First-principles data

## InGaZnO$_4$ in the amorphous state, Zn atom (neighbours O at 1.99, 2.00 and 2.00 Å; nearest metal Zn at 2.70 Å; 1.91 Å from the defect) with the most spin in its sphere at an O vacancy holding one H (charge 0; as H on metal; the missing O was bonded to 1 Ga and 3 Zn; nearest metals Zn at 1.7 Å, Zn at 1.9 Å, Ga at 2.1 Å, Zn at 2.2 Å and In at 3.4 Å)
LAK on r2SCAN geometries results
remark: a learned potential made the glass; it may ionize in a larger cell; this form is never the stable one in HSE06
s-orbital spin population in the atom's PAW sphere: 0.090 electrons
p contribution to the atom's net spin in its projector augmented-wave (PAW) sphere: 0.067 electrons
n$_d$↑ − n$_d$↓ in the atom's PAW sphere: -0.010 electrons

## amorphous InZnO_x (In/Zn = 1/5), Zn atom (neighbours O at 1.87 and 1.98 Å; H at 1.75 Å; nearest metal Zn at 2.47 Å; 1.65 Å from the defect) at an O vacancy holding one H (charge 0; as H on metal; the missing O was bonded to 1 In and 3 Zn; nearest metals Zn at 1.7 Å, Zn at 2.0 Å, Zn at 2.2 Å, In at 2.7 Å and Zn at 3.2 Å)
HSE06 on r2SCAN geometries results
remark: a learned potential made the glass
s-orbital spin population in the atom's PAW sphere: 0.032 electrons
p contribution to the atom's net spin in its projector augmented-wave (PAW) sphere: 0.060 electrons
n$_d$↑ − n$_d$↓ in the atom's PAW sphere: 0.016 electrons